At the HSE06 level, Y2AuSi2 (100) (P4/mbm, No. 127) (d_slab = 13.6 Å) (remark: doubtful: it includes the strain energy of another functional's geometry) shows a surface formation energy of 1.36 J/m^2.